Calculated properties

formula	case	method	remark	Bader effective charge of nickel in the ground state [e]	Bader charge of Ni with the core hole (hole charge included) [e]
bare, unpassivated NiSi(010) (space group No. 62, Pnma setting, b shortest)	surface Ni atom (bonded to 4 Si, and to S of the adsorbate; 0.2 Å above the adsorbate-free surface's top heavy atom) beside reacted SF4 (split into F2S (on Ni) and 2 × F (on Si)), coverage 0.89 per nm²	r2SCAN on r2SCAN+rVV10 geometries	the thin slab distorts; the surface is metastable, as it has a lower form; other products may be lower	-0.36	-0.03